Calculated properties

Formula	Space group	Functional	Extinction coefficient k of the film at 365 nm	Optical constant n of the film at a wavelength of 365 nm
ZrSe5	Cmcm, no. 63	r²SCAN, with independent particles	1.09	2.39